Computed values

[r²SCAN] Rb2SiS3 (C2/m, #12), temperature: 60: phonon thermal conductivity κph in the direction where it is highest, from the Boltzmann equation with r2SCAN at 60 K = 4.26 W/mK, κL (avg., isotopically pure, 60 K, r2SCAN-BTE) = 3.30 W/mK, four-phonon contribution to the total scattering rate of heat-carrying phonons at 60 K (BTE, r2SCAN) = 5.7 %, phonon mean-free-path at a normalised accumulated thermal conductivity of 0.5 at 60 K (Peierls–Boltzmann equation, r²SCAN) = 66.9 nm, lattice contribution to the thermal conductivity along a at 60 K (Boltzmann transport, r2SCAN functional) = 2.98 W/mK, b-axis lattice thermal conductivity at 60 K from the Boltzmann transport equation with r2SCAN = 4.26 W/mK